Computed values

Crystal & Symmetry & System & Method & Remark & Calculated minimum direct energy gap [eV] & experimental value \\
\hline
PtHf3S3Se5 & P3m1, no. 156 & - & HSE03 & - & 1.409 & - \\
ZrHf2SSe5 & P3m1, no. 156 & - & HSE06 & - & 1.669 & - \\
Li6AsO5Cl & F-43m & +1.5% biaxial strain in the (001) plane & PBE & - & 3.779 & - \\
R-Nb2O5 & - & +2% biaxial strain in the (001) plane, other dimensions held & HSE06@PBE & doubtful: the result may owe much to the strain of another method's geometry & 4.823 & unstrained Nb2O5 (orthorhombic, Pbam): band gap 3.5 eV \\
CsH2SbO4 & P21 & - & mBJ & - & 4.970 & - \\
FeAsS & P21/c & +6.75% shear strain between [100] and [010] & PBEsol & - & 0.865 & unstrained FeAsS (P21/c): band gap 0.78 eV \\
ZrMo2O8 (zirconium molybdenum oxide) & C2/c, no. 15 & +1.5% biaxial strain in the (010) plane & SCAN & - & 3.215 & - \\
In5AlP6 (indium aluminum phosphide) & Cm, no. 8 & -2% uniaxial strain along [001] & PBEsol & - & 0.863 & - \\
ordered Sn0.25Ge0.75S0.25Se0.75 & Pm, no. 6 & +2.4% uniaxial strain along [010] & GW (G0W0 from PBE) & - & 1.074 & - \\
AgSrSF & P4/nmm, no. 129 & - & PBEsol & - & 1.220 & - \\
InAgRb2Cl6 double perovskite & - & - & HSE06@PBE & - & 2.358 & - \\
ordered NaTa0.5Nb0.5O3 & Fm-3m, no. 225 & +2% uniaxial strain along [110] & GLLB-SC & - & 4.090 & - \\